An ordered monolayer of the alcohol C12H26O (R-OH → RO* + H*, R = dodecyl, H* on a surface anion) on unmodified RuO2 (110) surface (Γ = 3.4 molecules nm⁻², 2/cell) was studied in r2SCAN+rVV10 on rev-vdW-DF2 geometries (remark: not checked against measurements; r2SCAN+rVV10's magnetism here may be an artefact; without spin, though the layer may be magnetic), where its reaction energy per molecule relative to the uncoated surface and gas-phase molecules (negative = favorable) equals -2.76 eV.